The reaction B-O + H2O → B-OH + H-O of one molecule with one B-O bond in BSG oxide with a 4:15 B-to-Si atomic ratio (simulation cell Si30B8O72) (for cleavage of an individual 1.37 Å B–O bond chosen for a low-lying transition state, target B bearing 3 O, departing O shared by 1 B and 1 Si, bridging angle 124°) was studied in PBE0-D3(BJ) on r2SCAN+rVV10 geometries (remark: not checked against measurements; the glass is a bond-switching model), where its energy of the pre-reaction complex relative to the gas-phase molecule and the bare glass equals -0.49 eV.